Calculated properties

Task: estimate the HSE06 on r2SCAN geometries result for one Co interstitial in hydrogenated amorphous silicon carbide, a-SiC:H, at 42% H (q = -1, midgap Fermi level, mean over the most stable site in each supercell) (remark: not checked against measurements; the glass is a bond-switching model; the glass settled further in some cells).
Answer: solution energy with a gas-phase Co atom as reference -1.16 eV

Q: What does optB88-vdW//rev-vdW-DF2 give for CH3CH(CH2)CH3 adsorbed on the Al/Ni termination of NiAl(110) (remark: the same calculation in rev-vdW-DF2 missed its lab check)?
A: The ΔE_form (ref. CH4(g) and H2(g)) is 2.52 eV.

Q: What does ωB97M-V//ωB97X-D3(BJ) give for dissociative electron ionisation of an isolated CoHCl2 molecule giving neutral CoHCl, Cl⁺ and 2 outgoing electrons (remark: not checked against measurements)?
A: The reaction threshold energy from thermochemistry at 0 K is 15.63 eV.

Q: What does PBE0-D3(BJ)//ωB97X-D3(BJ) give for the gas-phase dissociative ionization e⁻ + SiMe3(NH2) → SiMe3⁺ + NH2 + 2 e⁻ (remark: not checked against measurements)?
A: The reaction threshold energy from thermochemistry at 0 K is 10.67 eV.

Q: What does transition-state theory on optB88-vdW//r2SCAN+rVV10 give for the reaction [C4H9S]* + Ru(C6H6)(chd) → [C4H9S]Ru(C6H6)* + chd (Ru(C6H6)(chd) = (benzene)(1,3-cyclohexadiene)ruthenium) at a full inhibitor layer of butanethiol (bound by BuSH → C4H9S* + ½ H2; 5.7 per nm²) on bare Ru(0001) slab (surface cell area 1.57 nm², p = 10 Pa) (remark: not checked against measurements; from a constrained structure, not a true saddle; the final products' energy is unknown; with estimated vibrations)?
A: The log10 of the net rate per site in s⁻¹ at 150 °C, for this reaction in the absence of competing ones is -75.8, the log10 of the net rate per site in s⁻¹ at 250 °C, for this reaction in the absence of competing ones is -61.6 and the log10 of the net rate per site in s⁻¹ at 350 °C, for this reaction in the absence of competing ones is -51.9.

Q: What does r2SCAN meta-GGA give for the Ru-S complex formed by replacing two Cu atoms with one Ru and one S in copper (Cu) in Fm-3m, cubic (cell with 108 lattice sites, actual separation 3.80 Å, nominal site separation 3.57 Å, 4 mutual host neighbours)?
A: The nearest S–Cu separation is 2.45 Å and the S off-site displacement is 0.19 Å.

Q: What does rev-vdW-DF2 give for W(110) with adsorbed SiH2Br2 (remark: some starts fell apart, so it may be short-lived)?
A: The d_min(Br–W), adsorbate Br to surface W is 3.02 Å, the d_min(Si–W), adsorbate Si to surface W is 2.48 Å, the d_min(H–W), adsorbate H to surface W is 1.84 Å, the length of the Br–Si bond in the adsorbed state is 2.34 Å and the length of the Si–H bond in the adsorbed state is 1.72 Å.

Q: What does r2SCAN+rVV10 give for layered hexagonal (held flat) AlN with Gd on 8.33% of the cation sites (stress-free, one quasi-random Al44Gd4N48 cell) (remark: not checked against measurements)?
A: The lattice parameter a is 3.352 Å and the lattice constant c is 4.266 Å.

Q: What does optB88-vdW//rev-vdW-DF2 give for the reaction CH3C(CH2)CH2* → tmm* + H* on N-terminated ε-TaN(10-11) (tmm: trimethylenemethane) (remark: not checked against measurements)?
A: The reaction energy with each species adsorbed separately is -0.86 eV.

Task: estimate the HSE06 (partly with r2SCAN force constants) + T-matrix and Boltzmann transport result for an In-on-C substitution in 4H-silicon carbide (4H, C(h) site, charge state +1, 2 unpaired electrons, free-carrier scattering neglected, defect concentration 1×10²⁰ cm⁻³) (remark: the same calculation in r2SCAN missed its lab check on dopants that give free carriers; the defect's scattering is probably a little low; leaves out scattering by the defect's spin or reorientation; from a small supercell, whose images affect the defect strongly).
Answer: lattice thermal conductivity perpendicular to the c axis at room temperature 129 W/m-K and phonon thermal conductivity parallel to the c-axis at room temperature 119 W/m-K

Q: What does r2SCAN ΔSCF on r2SCAN+rVV10 geometries give for a surface Ga atom (bonded to 3 N, and to O of the adsorbate; 0.1 Å below the adsorbate-free surface's top heavy atom) beside reacted MoO2Cl2 (split into ClMoO2 (on Ga and N) and Cl (on Ga)) on bare GaN(10-10) (coverage 1.01 per nm²) (remark: its lab check passed, but had no case like this; its calibration, in a metal, may not carry over; other products may be lower)?
A: The Ga 2p3/2 core ionization energy (relative to the vacuum level of the surface with no adsorbate, calibrated using one experimental peak) is 1121.81 eV.

Q: What does HSE06 on r2SCAN geometries give for a Zn atom (bonded to 4 O; 3.10 Å from the defect) at interstitial H (charge -1; as H on metal; nearest metals Zn at 1.6 Å, Zn at 1.8 Å, Zn at 2.3 Å, Zn at 3.1 Å and In at 3.3 Å) in amorphous In-Zn oxide (In:Zn = 1:2) (remark: such values missed their lab check; a learned potential made the glass; usually not the lowest form at this charge; includes a lasting rearrangement of the glass)?
A: The nuclear quadrupole coupling constant C_Q of ⁶⁷Zn is 30.1 MHz.